Task: estimate the scalar-relativistic CCSD(T) result for the Se + Hg system (two neutral atoms in free space) (lowest electronic state found, relative to the separated-atom limit) (remark: not checked against measurements).
Answer: interatomic potential at 0.5 Å 3240.2 eV, interatomic potential at 0.6 Å 1717.9 eV, interatomic potential at 0.7 Å 987.7 eV, interatomic potential at 0.8 Å 598.3 eV, interatomic potential at 0.9 Å 368.3 eV and interatomic potential at 1 Å 227.9 eV

Task: estimate the HSE06 ΔSCF on r2SCAN+rVV10 geometries result for a C atom (in C8H11O2Si; bonded to 3 H and O; one of 2 alike) of the adsorbed product of the step O-H* + SiPh(OMe)3 → O-SiPh(OMe)2* + MeOH on amorphous SiO2 with 4.1 OH per nm² (coverage 0.69 per nm²) (remark: its lab check passed, but had no case like this; one small patch, and a learned potential made the glass; the surface is metastable, as it has a lower form; the product may have lower forms).
Answer: binding energy E_b of the carbon 1s level with respect to the vacuum level of the surface without adsorbates (calibrated to one measured line) 292.46 eV

Q: What does r²SCAN give for a Ga atom (neighbours O at 1.86, 1.89, 1.92, 1.97 and 2.05 Å; nearest metal Ga at 2.75 Å; 4.2 Å from the defect) at interstitial H (charge 0; as H on metal; nearest metals Zn at 1.6 Å, Ga at 3.5 Å, Ga at 4.1 Å, Ga at 4.2 Å and In at 4.4 Å) in a-InGaZnO4 (low density, 4.75 g/cc) (remark: a learned potential made the glass; this method's Ga and In couplings were 30 to 70% too small in two measured radicals; the isotropic part lacks core polarization; this form is never the stable one in HSE06)?
A: The isotropic average Tr(A)/3 of the ⁶⁹Ga hyperfine tensor is -29.9 MHz, the ⁶⁹Ga hyperfine tensor eigenvalue closest to zero is -28.2 MHz, the principal value of A(⁶⁹Ga) with the second-largest magnitude is -30.6 MHz and the principal value of A(⁶⁹Ga) with the largest magnitude is -31.0 MHz.

Q: What does DLPNO-CCSD(T)/CBS//B3LYP-D4 plus ωB97M-V/SMD solvation give for Si–N bond cleavage by aqueous HF2⁻ in the silicon nitride cluster model SiF3-N(SiH3)2 (associative pathway, 3 additional explicit waters, etchant concentration 1 mol/L) (remark: this method missed its lab check)?
A: The ΔG of the reactant complex vs. separated reactants (25 °C) is 30.2 kJ mol⁻¹, the Gibbs free energy of the first intermediate (adduct) relative to the separated reactants at 25 °C is -18.3 kJ mol⁻¹, the ΔG(TS2, Si–F formation + H transfer) vs. separated reactants at 25 °C is 14.3 kJ mol⁻¹, the Gibbs energy ΔG of the 2nd intermediate (addition complex) relative to the infinitely separated reactants at 25 °C is 2.3 kJ mol⁻¹, the G(TS3, 2 H transfers) − ΣG(isolated reactants) at 25 °C is 13.1 kJ mol⁻¹ and the Gibbs free energy of the third intermediate (adduct) relative to the separated reactants at 25 °C is -61.4 kJ mol⁻¹.

Q: What does rev-vdW-DF2 give for the Cl adatom on Ru(0001) with 1 ML of fcc-site H (areal density of adsorbates: 0.99 nm⁻²)?
A: The shortest Cl-Ru bond length between adsorbate and surface is 2.52 Å.

Q: What does optB88-vdW//rev-vdW-DF2 give for the reaction Ni(cyclo[CCHCHCHCH])* → Ni* + cyclo[CCHCHCHCH]* on Ni/Si-terminated NiSi(111) (remark: this method puts whole depositions too far uphill)?
A: The energy change of the surface reaction, each species adsorbed on its own is 0.18 eV.

Task: estimate the HSE06 result for near-interfacial V_O in an amorphous HfO2/In3GaZn2O8 bilayer, both layers amorphous (2.9 Å deep in the a-In3GaZn2O8 layer measured from interface 1, bonded to 2 Ga and 2 In) (remark: one site in one model; one charge is only metastable; the glass itself may hold the carrier; includes a wider rearrangement of the stack; not converged with the cell's size; a charge may be bound only by the small cell; a lower structure may be missing; this method missed its lab check).
Answer: thermodynamic transition level ε(+2/+1) relative to the valence band maximum of amorphous In3GaZn2O8 2.88 eV, conduction band minimum of amorphous In3GaZn2O8 minus the (+2/+1) charge transition level -0.62 eV, thermodynamic transition level ε(+2/+1) relative to the valence band maximum of amorphous HfO2 3.18 eV and conduction band minimum of amorphous HfO2 minus the (+2/+1) charge transition level 2.38 eV

Task: estimate the rev-vdW-DF2 result for Hf substitutional at the S site of freestanding single-layer 2H-MoS2 (remark: not checked against measurements).
Answer: formation energy when neutral (from hcp Hf and α-S) 2.71 eV

Q: What does DD-RSH-CAM (Thomas-Fermi range) give for Sn-Zn-O in the amorphous phase, cation composition Sn:Zn = 1:1 (remark: a learned potential made the glass; not checked against measurements; this method's gaps are too wide, to judge by measurements on In-Ga-Zn oxides; larger cells give narrower gaps)?
A: The theoretical bandgap with tail states included is 3.99 eV.

Task: estimate the PBEsol result for YHg3 [P63/mmc] (r2SCAN structure).
Answer: a-axis ρ₀λ figure of merit in the constant-mean-free-path approximation 13.6 ×10⁻¹⁶ Ω m², c-axis ρ₀λ figure of merit in the constant-mean-free-path approximation 14.2 ×10⁻¹⁶ Ω m² and ρ·λ (constant-MFP model, with ρ taken as 3/Tr σ) 13.8 ×10⁻¹⁶ Ω m²

Q: What does ωB97M-V/C-PCM//B3LYP-D4 give for the aqueous cleavage of the Si-N bond of Si(OPO(OH)2)(OH)2-NHSiH3 (a cluster model of nitride in phosphoric acid) by HF2⁻ (associative pathway, 3 additional explicit waters, etchant concentration 1 mol/L) (remark: this method missed its lab check; the change with temperature is unreliable; ωB97M-V's Si-N barriers are far below those from measured etch rates)?
A: The log10 of the per-bond transition state theory rate in s⁻¹ at 80 °C in 1 M etchant is 6.1.

Q: What does PBEsol give for the band of the bend of NH bonded to Hf and Si (mixed with the symmetric N-C stretch of CH3 bonded to N; one mode per cell) at the reacting site after the step N-H* + Hf(NMe2)4 → N-Hf(NMe2)3* + HNMe2 on (0001) face of beta-Si3N4 carrying 6.0 NH2 sites and 6.0 NH sites per nm² (1.5 nm² per periodic cell) (remark: not checked against measurements; the product may have lower forms; rough, from few k-points)?
A: The in-plane IR intensity per cell (x + y) is 160 km/mol.

Q: What does r2SCAN+rVV10 give for a free-standing (100) film of 6 cation layers cut from cubic (Fm-3m) ZrO2 (bare, held to its symmetry) (remark: not checked against measurements; keeps its phase only while its symmetry is held; the k-mesh can miss a band edge)?
A: The EA (bulk band edge, mean of both faces) is 4.04 eV.

Q: What does rev-vdW-DF2 give for the elementary step CCHCH2CCCH2CH2CHO* + * → CCHCH2CCCH2CH2CO* + H* on Ir(211) (remark: this method missed its lab check)?
A: The energy barrier for the surface reaction from the adsorbed initial state is 0.42 eV.

Q: What does PBEsol + non-self-consistent spin-orbit coupling on rescaled r2SCAN geometries give for a freestanding 1.78 nm (10-10) film of TaN (tantalum nitride) [P-6m2] (Ta-terminated upper face, dissimilar lower face, 14 atomic layers, I ∥ [1-210] at 300 K) (remark: not checked against measurements)?
A: The width-normalised Sharvin conductance G_Sh/W is 9.04 G₀/nm, the Sharvin conductance per unit cross section G_Sh/A is 0.395 ×10¹⁵ S/m², the ballistic conductance per unit area normalised by its bulk value is 20.8 and the conductivity relative to bulk at the same constant relaxation time is 22.3.

Q: What does r²SCAN give for polar orthorhombic (Pca21) ZrO2 with Er on 6.25% of the cation sites and compensating vacancies on 1.56% of the O sites ((001) film at -2% biaxial strain, one quasi-random Zr30Er2O63 cell) (remark: not checked against measurements; 4f levels left out)?
A: The theoretical band gap E_g (counting any defect levels) is 3.8 eV.

Task: estimate the harmonic transition-state theory on RPBE//rev-vdW-DF2 result for the surface reaction CH2CHCHCH2* + O* ⟶ CH2CHCCH2* + OH* on the Mo(110) slab.
Answer: 200 °C forward rate constant per site at unit coverages, log10(k/s⁻¹) -1.0, 300 °C forward rate constant per site at unit coverages, log10(k/s⁻¹) 1.5, 400 °C forward rate constant per site at unit coverages, log10(k/s⁻¹) 3.2 and log10 k_b (s⁻¹ per site, unit coverages) at 300 °C 6.3

Task: estimate the HSE06 result for a Si atom (bonded to 3 O at 1.55 to 1.56 Å; 2.1 Å from the defect's centre; 3.9 Å into the amorphous SiO2 from the interface) at an O vacancy (charge +2; 2.1 Å into the amorphous SiO2 from the interface) in a stack of (100)-oriented orthorhombic Hf0.5Zr0.5O2 on amorphous SiO2 (remark: one small model of the interface; the alloy is an ordered stand-in; includes a wider rearrangement of the stack).
Answer: ground-state intrinsic atomic orbital (IAO) charge on the silicon atom 1.91 e

Q: What does rev-vdW-DF2 give for Sn substituting for one Mo atom at a depth of 5.0 Å in Si-terminated tetragonal MoSi2(112)?
A: The height of Sn relative to the top atomic plane of the clean surface is -4.86 Å, the shift of Sn from its lattice site is 0.18 Å, the nearest-neighbor Sn–Si distance is 2.73 Å, the nearest-neighbor Sn–Mo distance is 3.09 Å, the q_Bader(Sn) is 0.29 e and the maximum displacement of the host atoms is 0.46 Å.

Q: What does a collision-limit estimate on CCSD(T)//PBE0-D3(BJ) give for the gas-phase reaction CoCp(CO)(NCMe) → CoCp(NCMe) + CO (NCMe: acetonitrile) (remark: not checked against measurements; a ground state's spin is unsure; a large T1 diagnostic)?
A: The log10 of an upper bound on the high-pressure rate constant in s⁻¹ at 200 °C is 1.6, the log10 of an upper bound on the high-pressure rate constant in s⁻¹ at 300 °C is 4.5 and the log10 of an upper bound on the high-pressure rate constant in s⁻¹ at 400 °C is 6.6.

Task: estimate the rev-vdW-DF2//r2SCAN+rVV10 result for the removal of one surface atom as SiF(g) on Si(100)(2×1)-H (one H atop each dimer atom) with 6.8 F per nm² substituted for H (1.18 nm² slab cell) (remark: not checked against measurements; an upper bound).
Answer: energy required for removal at the least strongly held site found, any ligands being taken from the surface 5.55 eV

Q: What does HSE06 give for substitutional boron on the antimony site in orthorhombic antimony selenide [Pnma] (substitutional on Wyckoff letter c (multiplicity 4), selenium coordination number 6, mean neighbour distance 2.95 Å) (remark: a charge may not be stable; a lower state may be missing)?
A: The transition level ε(0/-2) measured from the VBM is 1.31 eV and the transition level ε(0/-2) measured down from the CBM is 0.15 eV.

Q: What does rev-vdW-DF2 give for CpH adsorbed on Ni(111) (remark: this method missed its lab check)?
A: The adsorption energy ΔE_ads (exothermic negative) is -1.73 eV and the ΔE_form (ref. CH4(g) and H2(g)) is 4.27 eV.

Task: estimate the r2SCAN+rVV10//rev-vdW-DF2 result for CH3CHCH adsorbed on N/Ti-terminated TiN(100) (remark: the same calculation in rev-vdW-DF2 missed its lab check).
Answer: ΔE_form (ref. CH4(g) and H2(g)) 3.28 eV